DFT results

Q: What does ωB97X-D3(BJ) give for the vapor-phase conversion of ScCl₃ and SiF₄ into ScCl₂F and SiClF₃ by exchange of ligands?
A: The newly formed Sc–F bond distance in product 1 is 1.82 Å, the Mayer bond order of the new Sc-F bond in the first product is 0.96, the net atomic charge of Sc in the first product by Hirshfeld partitioning is 0.80 e, the new Si–Cl bond length in the second product is 2.00 Å, the MBO(Si–Cl) for the new bond in the second product is 1.28 and the Hirshfeld charge on Si in the second product is 0.59 e.